Simulation summary

A sheet of Zr2Se3S (space group Cm) (1 layer) was studied in r2SCAN (remark: doubtful), where its ionization energy equals 6.01 eV.
Within PBE+D3(BJ), the CsGaS2-mC16 (001) surface (thickness t = 8.3 Å) is found to have an ionization energy of 5.21 eV.
A 2D sheet of GaTe (space group R3m) (thickness of 4 layers) was studied in SCAN (remark: doubtful), where its ionization energy equals 4.81 eV. As measured, GaTe (C2/m) has an ionisation energy of 4.95 eV.
Within PBE+D3, a 2D sheet of Bi2Se2Te is found to have an ionization energy of 5.93 eV.
the AlGaInSb3 (11-20) surface (space group P3m1) (thickness t = 8.9 Å) was studied in PW91, where its ionization energy equals 4.71 eV.
Within vdW-DF-cx, the β-HgS (110) surface (thickness t = 12.5 Å) is found to have an ionization energy of 5.63 eV. In the lab, HgS (phase not stated) shows an ionisation energy of 5.9 eV (photoelectric threshold).
Within PBE0@PBE, the (001) facet of keatite (O2Si) (thickness t = 9.1 Å) is found to have an ionization energy of 9.66 eV. In the lab, O2Si (amorphous) shows an ionisation energy of 9.4 eV.
A 2D sheet of Ga2SSe (space group P3m1) (thickness of 3 layers) was studied in LDA (remark: doubtful), where its ionization energy equals 6.00 eV.
the Ga2InN3 (100) surface (space group Cmc21) (thickness t = 5.0 Å) was studied in PBE, where its ionization energy equals 5.90 eV.
The (110) surface of CsCl-type CsH (space group Pm-3m) (21.8 Å film) was studied in PBEsol, where its ionization energy equals 2.85 eV.
Within PBEsol, the cubic GaSb (110) surface (thickness t = 8.6 Å) is found to have an ionization energy of 4.55 eV. Experiment gives it an ionisation energy of 4.76 eV (single crystal, (110) face, photoelectric threshold).
Within LDA, the (010) surface of Si2N2O (space group Cmc21) (8.3 Å film) is found to have an ionization energy of 6.63 eV.
Within r2SCAN+D3(BJ), a 2D sheet of MoSSe (space group Cm) (thickness 1 layer) is found to have an ionization energy of 5.79 eV.
the AlBP2 (11-20) surface (space group P3m1) (thickness t = 10.5 Å) was studied in PBE, where its ionization energy equals 4.80 eV.
Within LDA, the tetragonal BaO2 (001) surface (space group I4/mmm) (thickness t = 13.8 Å) is found to have an ionization energy of 4.74 eV.
A thin (110)-oriented layer of AsIn (about 13 Å thick, with phosphorus in place of the outermost arsenic) was studied in PBE, where its ionization energy equals 4.97 eV.
A 2D sheet of IScTe was studied in TPSS (remark: doubtful), where its ionization energy equals 5.92 eV.
Within LDA, a sheet of BiSbS3 (space group P21/m) (1 layer) is found to have an ionization energy of 5.99 eV.
the wurtzite CdTe (10-10) surface (space group P63mc) (thickness t = 12.1 Å) was studied in r2SCAN+D4, where its ionization energy equals 5.53 eV. Experimentally, CdTe (phase not stated) has an ionisation energy of 5.78 eV (p-type, quoted as hole affinity).
Within PBEsol+D3(BJ), a 2D sheet of BrCl3Mg2 (space group C2/m) (thickness 1 layer) is found to have an ionization energy of 8.16 eV.
A 2D sheet of OPb4S3 was studied in SCAN, where its ionization energy equals 4.06 eV.
Within r2SCAN+D3(BJ), the zincblende AlP (110) surface (space group F-43m) (thickness t = 15.5 Å) is found to have an ionization energy of 6.01 eV.
A 2D sheet of orthorhombic PdS2 (thickness 1 layer) was studied in rev-vdW-DF2, where its ionization energy equals 5.77 eV.
A 2D sheet of HfS6Sn2 was studied in LAK, where its ionization energy equals 7.15 eV.
Within HSE06@PBE, the AlGaS3 (001) surface (space group C2/m) (thickness t = 13.8 Å) is found to have an ionization energy of 7.18 eV.
Within PBE+D3, the AlGaInN3 (11-20) surface (space group P3m1) (thickness t = 6.6 Å) is found to have an ionization energy of 5.43 eV.
A 2D sheet of AsI6Sb (space group R3) (thickness 1 layer) was studied in r2SCAN+rVV10, where its ionization energy equals 6.23 eV.
the hexagonal-diamond Ge (10-10) surface (space group P63/mmc) (H-terminated 10.4 Å slab) was studied in PBEsol, where its ionization energy equals 4.27 eV.
the Al2S3 (10-10) surface (space group R-3c) (thickness t = 5.2 Å) was studied in PW91, where its ionization energy equals 6.70 eV.
the Ga2InP3 (010) surface (space group Imm2) (thickness t = 5.9 Å) was studied in PBEsol, where its ionization energy equals 5.35 eV.
Within vdW-DF2, the CaCdO8S2 (010) surface (space group Amm2) (thickness t = 3.5 Å) is found to have an ionization energy of 7.48 eV.
Within HSE06, the CdCs2F4 (001) surface (space group I4/mmm) (thickness t = 22.3 Å) is found to have an ionization energy of 6.92 eV.